| crystal | symmetry | method | remark | result | measured |
|---|---|---|---|---|---|
| monoclinic NdMoBO6 | P21/c, no. 14 | r²SCAN | - | bulk modulus 85 GPa | - |
| tetragonal Tb4Ru3Cu | P4/mmm, no. 123 | r²SCAN | - | bulk modulus 110 GPa | - |
| orthorhombic Ag8Hg3MnGe4O16 | Imm2, no. 44 | r²SCAN | the magnetic order is undecided | net moment 0.13 μB/atom | - |
| orthorhombic Ca4Ti3O10 | Pbca, no. 61 | r²SCAN+rVV10 | - | energy of formation -3.48 eV/atom | formation enthalpy = -5664.7 kJ/mol (298 K) |
| monoclinic Y2P4O13 | C2/c, no. 15 | HSE | - | calculated band gap 7.49 eV | - |
| triclinic Ba8RuNb7O28 | P1, no. 1 | HSE | - | calculated band gap 2.57 eV | - |
| orthorhombic LiTa6O15 | Pmc21, no. 26 | HSE | - | energy of formation -2.81 eV/atom | - |
| cubic La3HgBr3 | Pm-3m, no. 221 | r²SCAN+rVV10 | - | energy of formation -1.53 eV/atom | - |